Calculated properties

[r2SCAN+rVV10] amorphous SiO2 with 4.1 F per nm², etch step (*O)2SiF2 + HF(g) + HF(g) → (*O)SiF3 + *OH + HF(g) (HF breaking the Si-O back bond, with a second HF as the proton's relay; once the site has reacted with 1 HF), at the Si that starts bonded to F at 1.56, F at 1.57, O at 1.60 and O at 1.60 Å, whose 1.60 Å bond breaks, 1.45 nm² cell (remark: one patch of a glass that a learned potential made; one site of one small amorphous model; the surface is metastable, as it has a lower form): lower bound on the imaginary frequency of the transition state = 589 1/cm